Computed values

trigonal Al3PBiSb in P3m1, no. 156 was studied in PBEsol, where its heat of formation equals -0.11 eV per atom.
Within MACE-MPA-0 (machine-learned potential), BaSrO4 in Pmmn (2 + 2 superlattice) is found to have a heat of formation of -2.02 eV per atom.
Within PBEsol, rhombohedral ordered Cs0.5Rb0.5H in R3m, no. 160 is found to have a heat of formation of -0.18 eV per atom.
SrMgGa2Al in I-4m2 was studied in PBEsol, where its heat of formation equals -0.39 eV per atom.
Within r²SCAN, trigonal ordered Sn0.0625Ge0.75Si0.1875 in P3m1, no. 156 is found to have a heat of formation of 0.04 eV per atom.
Within r²SCAN+D3(BJ), trigonal Ti2S2SeTe in P3m1, no. 156 is found to have a heat of formation of -1.31 eV per atom.
Within HSE06, tetragonal Ag2CdZrO4 in I-4, no. 82 is found to have a heat of formation of -1.47 eV per atom.
tetragonal Sn3Ge2Pb in I-4m2, no. 119 was studied in SevenNet-0 (machine-learned potential), where its heat of formation equals 0.10 eV per atom.
Within HSE06, Zn2HgTe3 in I212121 (remark: doubtful: it includes the strain energy of another functional's geometry) is found to have a heat of formation of -0.35 eV per atom.
Within LDA, orthorhombic MgScNi in Cmcm, no. 63 (remark: doubtful: it includes the strain energy of another functional's geometry) is found to have a heat of formation of -0.26 eV per atom.
cubic TiAgCu4 in F-43m, no. 216 was studied in WC, where its heat of formation equals -0.05 eV per atom.
Within PBEsol, rhombohedral Na4BaAs2 in R-3m, no. 166 is found to have a heat of formation of -0.59 eV per atom.